We ran r2SCAN+U+rVV10 on Mo1 O7 V2 (P4mm) and found that its ΔH$_{f}$ is -2.09 eV atom⁻¹.
When Au2 P2 S6 (C2/c) is calculated with LAK, the ΔH$_{f}$ is -0.23 eV atom⁻¹.